* low-cristobalite SiO₂(101) (single-silanol coverage: 4.9 nm⁻²), band of the bend of CH bonded to two C and Ru (mixed with the C-C stretch of CH bonded to two C and Ru; the 3rd highest in wavenumber of 5 such; 2 modes per cell) at the reacting site before the step O-Ru(C5H5)* + H2O + H2O → O-Ru(OH)* + CpH + H2O (earlier: RuCp2 binds at O-H and loses Cp as CpH), 1.6 nm² cell: rev-vdW-DF2 (remark: such values missed their lab check in r2SCAN+rVV10) intensity-weighted average harmonic wavenumber 1027 1/cm
* a 2-atom Pd cluster on Rh(111), lowest form found, unreacted with the surface: r2SCAN+rVV10 (remark: this method missed its lab check; the slab's magnetism may be an artefact; this method wrongly makes the bulk metal magnetic) E/atom above the bulk metal 0.58 eV